crystal	space group	case	functional	remark	result
Y2Zn17	R-3m	-1.2% biaxial strain in the (0001) plane	GGA-PBEsol	-	optical reflectivity at a wavelength of 589 nm 59.20 %; refractive index at 589 nm 4.040; imaginary part of the refractive index at 589 nm 3.769; refractive index at 193 nm 0.463; imaginary part of the refractive index at 193 nm 2.182
Mn6BSi2	P-62m	without spin polarization	GGA-PBEsol	doubtful: two programs disagree under PBEsol	optical reflectivity at a wavelength of 589 nm 58.63 %; imaginary part of the refractive index at 589 nm 3.578
La2PdAs2	P6_3/mmc	-	GGA-PBEsol	-	optical reflectivity at a wavelength of 589 nm 38.67 %; refractive index at 589 nm 3.476; imaginary part of the refractive index at 589 nm 1.623; refractive index at 193 nm 1.678; imaginary part of the refractive index at 193 nm 2.298
La2Pt4InSi3	P-4m2	-	r²SCAN	-	optical reflectivity at a wavelength of 589 nm 46.50 %; refractive index at 589 nm 2.336; imaginary part of the refractive index at 589 nm 2.517; refractive index at 193 nm 1.886; imaginary part of the refractive index at 193 nm 2.016